Benchmark for YAl (Cmcm)

Density
- calculated, r²SCAN+rVV10: 3.91 g/cm³
- calculated, DFT-PBEsol: 4.037 g/cm³
- calculated, DFT (r2SCAN): 3.76 g/cm³
- calculated, revTPSS: 3.96 g/cm³
- calculated, DFT-PBE: 3.88 g/cm³
- measured: 3.921 g/cm³ (X-ray density)